Computed values

r2SCAN+rVV10 run on Ge(100)-(2×1), with one OH and one H on each dimer, and every OH on the same side of the row, etch step (*Ge)2(*GeH)Ge(OH) + H2O(g) → (*Ge)(*GeH)Ge(OH)2 + *GeH (H2O breaking the Ge-Ge back bond), at the Ge that starts bonded to O at 1.80, Ge at 2.44, Ge at 2.45 and Ge at 2.52 Å, whose 2.45 Å bond breaks, 1.28 nm² cell (remark: its k-points omit Γ, so the gap may be too wide) finished: slab HOMO energy vs. vacuum before the reaction step = -5.08 eV, lowest unoccupied level of the slab relative to the vacuum level before reaction = -3.68 eV